First-principles data

HfSi2, (0001)-cut slab, ca. 11 Å thick, outermost hafnium exchanged for niobium by DFT-HSE06 => work function 3.98 eV
Ga2Al6As5Sb3 in Cm, neutral As vacancy (site 3 of 5), 48-atom cell by DFT-PBEsol (remark: doubtful: it relaxed to a cell whose proportions differ from the given one's by over 8%) => calculated gap between filled and empty levels 0.000 eV
rhombohedral CoSi31 in R3, closely spaced impurity pair by r2SCAN+rVV10 (remark: doubtful: it includes the strain energy of another functional's geometry) => interaction energy of the pair (negative for attraction) 0.407 eV
zinc-blende BePo in F-43m, (110)-oriented surface, slab thickness = 12.3 Å by TASK => electron affinity 2.46 eV
tetragonal Ca2MgPt7P3 in I-4m2, neutral Pt vacancy (site 2 of 4), 26 atoms/cell by DFT (LDA) => density of states within about 0.4 eV of the Fermi level 0.351 states/eV per atom
monoclinic Cu2HgSiS3Se in Cm by DFT-HSE06 => lattice constant a 7.854 Å, lattice constant b 7.819 Å, lattice constant c 6.553 Å, density 5.431 g/cm³, mean distance to the nearest neighbour 2.259 Å, β of the conventional cell 126.2 °
Nb2Au12ZnNi in I4/mmm by PET-OMat-S (machine-learned potential) (remark: doubtful: the cell and its end members may not have kept one structure) => energy of mixing from NbAu6Ni and NbAu6Zn in the P4/mmm structure -0.068 meV/atom
Ag4Cu, (0001)-cut slab, approx. thickness: 11 Å, orientation: {111} (parent cubic basis), substitution: Pd for outermost Ag by HISS => calculated band gap 0.00 eV
cubic Sr2Ca6IrPd in Fm-3m, neutral Sr on the Ca site, 40 atoms/cell by HLE17 => density of states within about 0.4 eV of the Fermi level 0.774 states/eV per atom
tetragonal TiPt7 in I4/mmm by DFT-r2SCAN => energy of formation -0.51 eV per atom
tetragonal Rb2AgAuH6 in I4/mmm, Ge at the Au position, 1/4 substitution by DFT-PBEsol => calculated gap between filled and empty levels 0.000 eV
orthorhombic Sr3CaS4 in Cmmm by DFT-PBEsol => energy of formation -2.20 eV per atom
rhombohedral In3GaTe4 in R-3m by PET-MAD-S 1.6 (machine-learned potential) => energy of formation -0.36 eV per atom
monoclinic SrIrO4 in C2/c by DFT-PBEsol => density of states within about 0.4 eV of the Fermi level 0.729 states/eV per atom
SrZn3Ga in I4mm by DFT-r2SCAN => density of states within about 0.4 eV of the Fermi level 0.411 states/eV per atom
rhombohedral NaBiTi2O6 in R3, neutral Bi on the Na site, 40-atom cell, chemical potentials of the pure elements by DFT-PBEsol (remark: doubtful) => defect formation energy 3.52 eV
cubic FrTlCl3 in Fm-3m, (110)-oriented surface, slab thickness = 7.8 Å by DFT-HSE06 => electron affinity 4.01 eV
rhombohedral BaHf4S8 in R-3m, neutral Hf vacancy (site 1 of 2), 26 atoms/cell by DFT-r2SCAN => mean outward shift of the defect site's first shell of neighbours -0.024 Å, largest shift of a host atom 0.291 Å
hexagonal K6AsBi in P-6m2, (11-20)-oriented surface, slab thickness = 11.9 Å by HISS => calculated smallest direct gap 0.579 eV
monoclinic Ca2Ir2Al3 in C2/m by r2SCAN+rVV10 => volume 19.7 Å³ per atom
Mn4Fe2PtNi3 in P4mm by DFT-PBEsol => density of states within about 0.2 eV of the Fermi level 1.145 states/eV per atom, spin polarisation near the Fermi level 43.97 %, shear modulus (Hill average) 61.45 GPa, Young's modulus (Hill average) 168.0 GPa, elastic constant C11 237.6 GPa, elastic constant C12 216.1 GPa
hexagonal Sc2Co3Ga in P6_3/mmc, (10-10)-oriented surface, slab thickness = 4.3 Å by HISS => work function 3.32 eV
Nb2VWC3 in R3m, (11-20) surface, 6.1 Å film by DFT-r2SCAN => surface energy 2.95 J/m²
rhombohedral CdCN2 in R-3m, vanadium at the Cd position, V doping level: 6.25% by PBEsol+DMFT => largest lasting moment of a d shell in the paramagnet 2.965 μB, largest instantaneous moment of a d shell 3.065 μB
tetragonal Pt2Au in I4/mmm, (100)-oriented surface, slab thickness = 7.0 Å by DFT-r2SCAN => surface energy 1.63 J/m²
B1 PuSb, (001)-oriented surface, slab thickness = 9.2 Å by mTASK => work function 3.54 eV
Al2BPAs2 in P3m1, (11-20) surface, 5.6 Å film by vdW-DF => calculated smallest direct gap 0.405 eV
MgTi4InC2 in P-6m2, neutral In-on-Mg antisite, 32-atom cell by DFT-r2SCAN => density of states within about 0.4 eV of the Fermi level 0.520 states/eV per atom
Cs3CdCl5 in I4/mcm, neutral Cs vacancy (10-fold site), 36-atom cell by r2SCAN+D3(BJ)-ATM => net spin moment of the cell 1 μB, largest spin moment on one atom 0.216 μB
orthorhombic NbSe5 in Cmcm, 2D slab, 1 monolayer by HSE06+D3(BJ) => density of states within about 0.2 eV of the Fermi level 0.209 states/eV per atom
tetragonal CaLa2SbN in P4/mmm, neutral La on the Ca site, 40 atoms/cell by HSE12 => density of states within about 0.4 eV of the Fermi level 0.446 states/eV per atom
tetragonal Li2ZnHfS4 in P-42m by SevenNet-0 (machine-learned potential) => volume 21.8 Å³ per atom